First-principles data

We ran HSE06 on Ni3MoO6 (R3) and found that its calculated smallest direct band-gap energy E_g,dir is 2.66 eV.